Calculated properties

| Compound | Space group | System | Theory | Lowest optical phonon frequency at Γ (imaginary shown as negative) [1/cm] |
|---|---|---|---|---|
| Ti2SiGe | P2/m | under biaxial strain of +3% in the (001) plane, other dimensions fixed | DFT-PBEsol | 73.01 |